| Formula | Space group | Case | Functional | Remark | Result | measured |
|---|---|---|---|---|---|---|
| V5Ru4Co intermetallic | P4/mmm, no. 123 | - | PET-OMat-S (machine-learned potential) | - | volume 13.3 Å³ per atom | - |
| Cl2HgPb2S2 | C2/m, no. 12 | +2% isotropic strain within the (001) plane | HSE06 hybrid DFT | - | lattice constant a 14.53 Å; lattice constant b 4.361 Å; lattice constant c 9.225 Å; density 5.354 g/cm³; mean distance to the nearest neighbour 2.628 Å; shortest distance from Cl to its first shell of neighbours 2.950 Å | - |
| Ca2Ir4ZnSi3 (calcium iridium zinc silicide) | P-4m2, no. 115 | - | BLYP | - | density of states within about 0.2 eV of the Fermi level 0.316 states/eV per atom | - |
| Sr2CaI6 | C2/m | - | HSE06+D3 | - | lattice constant a 19.72 Å; lattice constant b 4.702 Å; lattice constant c 9.035 Å; density 3.923 g/cm³; mean distance to the nearest neighbour 3.213 Å; β of the conventional cell 99.32 ° | - |
| Re3Si | Pm-3n | - | HISS | - | volume 13.9 Å³ per atom | - |
| post-perovskite magnesium metagermanate | Cmcm, no. 63 | +2% isotropic strain within the (100) plane | MN15-L | - | onset of strong absorption (10 per μm) 5.396 eV; reflectance at 589 nm 9.383 %; refractive index at 589 nm 1.883; extinction coefficient at 589 nm 0.000; refractive index at 193 nm 2.108; extinction coefficient at 193 nm 0.219 | unstrained MgGeO3 (phase not stated): refractive index = 1.741 (at 589 nm, least principal value) |
| ordered Al3Te3.5Se0.5 | Pm, no. 6 | at 1 gigapascals | rev-vdW-DF2 | - | calculated band gap 0.00 eV | - |
| La2OsFeSi4 | Amm2 | - | PET-OMat-S (machine-learned potential) | - | energy of formation -0.68 eV per atom | - |
| W2Mo8AlNi intermetallic | P-1, no. 2 | - | EAM (force field) | - | volume 15.6 Å³ per atom | - |
| C4H21NO6 | P2_1/m, no. 11 | at 2 gigapascals | rVV10 | - | mean electron mass 0.88 electron masses | - |
| Li2HfZr3N6 (lithium hafnium zirconium nitride) | Cm, no. 8 | at 4 gigapascals | PET-OMat-S (machine-learned potential) | - | volume 11.5 Å³ per atom | - |
| ZrMn2Zn3 intermetallic | P4/mmm, no. 123 | -3% isotropic strain within the (001) plane | DFT (PBEsol) | - | volume 14.5 Å³ per atom | - |
| COSe | R3m | on the lattice of COS | r2SCAN+D3(BJ) | - | shear modulus (Hill average) 6.82 GPa; Young's modulus (Hill average) 17.43 GPa; elastic constant C11 18.95 GPa; elastic constant C12 8.12 GPa; elastic constant C13 3.65 GPa | - |
| Hf3Zr2VN6 (hafnium zirconium vanadium nitride) | P3m1, no. 156 | - | DFT (PBEsol) | - | energy of formation -1.67 eV per atom | - |
| 4H-germanium carbide | - | -3% [0001] uniaxial strain | r2SCAN meta-GGA | - | mean electron mass 0.34 electron masses | - |
| alpha-PbO2-type tin(IV) oxide | Pbcn, no. 60 | -4.5% isotropic strain within the (100) plane | optB88-vdW | - | mean electron mass 0.18 electron masses | unstrained SnO2 (P42/mnm): electron mass = 0.3 m_e (density-of-states) |
| Ti3Ru2Al intermetallic | P4/mmm, no. 123 | constrained to the Ti3Cu2Al lattice | LDA (VWN) | - | density of states within about 0.2 eV of the Fermi level 0.856 states/eV per atom | - |
| NaAgMnTe2 | Cm | at 1.5 GPa | OFR2 | - | calculated band gap 0.91 eV | - |
| In3Al3As4P2 | Cm | at 1 GPa | PET-MAD-S 1.6 (machine-learned potential) | - | volume 24.3 Å³ per atom | - |
| V11Mn | Immm | - | r2SCAN meta-GGA | - | elastic Debye temperature 328.4 K | - |
| C6F8O4 | P-1 | at 4.5 GPa | r2SCAN+D3(BJ) | without LO-TO splitting | top optical phonon 1829 cm⁻¹ | - |
| Y3InTe6 (yttrium indium telluride) | R3m, no. 160 | - | rev-vdW-DF2 | - | volume 33.5 Å³ per atom | - |
| 2H-tungsten(IV) telluride | - | +1.5% [11-20] uniaxial strain | HLE17 | doubtful | onset of strong absorption (10 per μm) 1.206 eV | - |
| CoFe3Ni4 intermetallic | P4/mmm, no. 123 | - | PET-OMat-S (machine-learned potential) | - | energy of formation -0.05 eV per atom | - |
| Mn7Co intermetallic | R-3m, no. 166 | - | AM05 | - | density of states within about 0.2 eV of the Fermi level 1.468 states/eV per atom; spin polarisation near the Fermi level 67.94 %; largest spin moment on one atom 2.186 μB | - |
| BiFTe | P6_3mc, no. 186 | - | optB88-vdW | - | calculated band gap 1.03 eV | - |
| CaSnBi2O8 | Cmmm | - | r2SCAN meta-GGA | - | energy of formation -1.56 eV per atom | - |
| As2CuLaNaNi | P-6m2, no. 187 | -0.8% isotropic strain within the (0001) plane | r2SCAN meta-GGA | - | calculated band gap 0.00 eV | - |
| ZrPt2Ge3 (zirconium platinum germanide) | I4/mmm, no. 139 | - | r2SCAN meta-GGA | - | density of states within about 0.4 eV of the Fermi level 0.352 states/eV per atom | - |
| 1T-ZrTe2 | P-3m1 | -1.6% uniaxial strain along [1-100] | rev-vdW-DF2 | - | density of states within about 0.2 eV of the Fermi level 0.336 states/eV per atom; mean Fermi velocity 4.946 10⁵ m/s; energy relative to the unstrained cell 1.568 meV/atom; uniaxial stress, positive in tension -1.033 GPa | - |
| ordered Cu4Sn0.5Ge0.5 | P422, no. 89 | +1% [110] uniaxial strain | mBEEF | - | density of states within about 0.2 eV of the Fermi level 0.245 states/eV per atom | - |
| Ti2CrIr2NiGa2 | P-4m2 | - | PET-OMat-S (machine-learned potential) | - | volume 13.9 Å³ per atom | - |